Simulation summary

Task: estimate the WC result for tetragonal InPd3Mg4 [P4/mmm, no. 123].
Answer: density of electronic states g(E) within roughly 0.2 eV on either side of the Fermi level 0.337 states/eV per atom